We ran r2SCAN on ZnMnO2 [P1, #1] and found that its largest spin moment on one atom is 3.928 μB.

When a neutral B_i center in alpha-Nb2C [Pnma, #62] (C-rich limit, 24-atom supercell) is calculated with PBEsol, the defect formation energy is -0.45 eV.

We ran PBE on a neutral Si vacancy in ZrBeSi [P63/mmc] (24-atom cell) (remark: doubtful: a missing or small moment may come from starting with too little spin, or none) and found that its net spin moment of the cell is 0.000 μB and its largest spin moment on one atom is 0.000 μB.

We ran r2SCAN on Pd4GeSi [P-6] and found that its density of states within about 0.4 eV of the Fermi level is 0.224 states/eV per atom.

When the (100) surface of rutile VO2 [P42/mnm] (9.2 Å film) is calculated with PET-OMat-S (machine-learned potential), the surface energy is 1.03 J/m2.

We ran PET-OMAD-S (machine-learned potential) on the (110) surface of rock-salt YN [Fm-3m] (5.1 Å film) and found that its surface energy is 2.65 J/m2.

We ran PET-OMat-S+D3(BJ) (machine-learned potential) on GaIn2AlAs4 [P-42m, #111] and found that its energy of formation is -0.24 eV/atom.

When a Sb_Pb center (next to 13 Li and 1 Pb) in Pb2Li7 [Cmmm, #65] (1/8 substitution) is calculated with PW91, the density of states within about 0.4 eV of the Fermi level is 0.223 states/eV per atom.

We ran optB88-vdW on the AlInO3(11-20) surface [R3c, #161] (7.7 Å slab) and found that its electron affinity is 5.01 eV.

When the Al4Cu(001) surface [Immm, #71] (14.0 Å slab) is calculated with PBEsol, the work function is 4.00 eV.

We ran r2SCAN+rVV10 on VSe2 [P-3m1, #164] and found that its density of states within about 0.2 eV of the Fermi level is 0.775 states/eV per atom and its mean Fermi velocity is 3.009 10⁵ m/s.

When a P_As center (4-fold site) in NiFeAs4 [R-3m, #166] (1/16 substitution) is calculated with PBE (remark: doubtful: it includes the strain energy of another functional's geometry), the substitution energy is -0.05 eV.

We ran r2SCAN on Ga2AsSb [P3m1, #156] and found that its density of states within about 0.2 eV of the Fermi level is 0.018 states/eV per atom.

When a neutral V_In center in InSc2YN4 [P4mm, #99] (32-atom supercell) is calculated with PBE, the mean outward shift of the defect site's first shell of neighbours is 0.126 Å and the largest shift of a host atom is 0.146 Å.

When the (010) surface of NaLiAl2O4 [C2/m] (5.7 Å film) is calculated with PBE (remark: doubtful: it includes the strain energy of another functional's geometry), the surface energy is 1.35 J/m2.

When the Al6Ga(100) surface [C2/m, #12] (9.4 Å slab) is calculated with PBEsol, the surface energy is 1.03 J/m2.

When an atomically thin sheet of CrSiTe3 [R-3, #148] (2 monolayers) is calculated with rev-vdW-DF2, the largest spin moment on one atom is 3.025 μB.

When a neutral Be_i center in BeSe [P63mc, #186] (36-atom supercell at -3% (0001) epitaxial strain) is calculated with PBEsol, the largest shift of a host atom is 0.515 Å.

We ran PET-OMat-S (machine-learned potential) on an As_Si center (next to 5 Si, 1 Ta and 4 W) in W3TaSi8 [Fmmm, #69] (1/16 substitution) and found that its substitution energy is 0.92 eV.

We ran MACE-MPA-0 (machine-learned potential) on a neutral Sb_Mg center (next to 2 Ag and 10 Mg) in AgMg14Sb [P-6m2, #187] (32-atom supercell, referenced to the pure elements) and found that its defect formation energy is -0.32 eV.

We ran PBE+D3(BJ) on a neutral S-on-Te antisite (next to 3 Sb) in a sheet of GeSb2S2Te2 (28-atom cell) (remark: doubtful) and found that its electron affinity is 5.01 eV.

When Au substituting for Ru in RuCoNi [P3m1] (25% Au) is calculated with PW91, the density of states within about 0.4 eV of the Fermi level is 1.388 states/eV per atom, the spin polarisation near the Fermi level is -34.78 %, the net spin moment of the cell is 10.06 μB and the largest spin moment on one atom is 1.787 μB.

When the wurtzite AlP(11-20) surface [P63mc, #186] (7.7 Å slab) is calculated with GLLB-SC, the calculated band gap is 3.32 eV. When bulk AlP (F-43m) is measured, the band gap is 2.45 eV (300 K, indirect).

When Pb2Ge2SeS2Te3 [Cm] is calculated with r2SCAN (remark: doubtful: it includes the strain energy of another functional's geometry), the energy of formation is -0.13 eV/atom.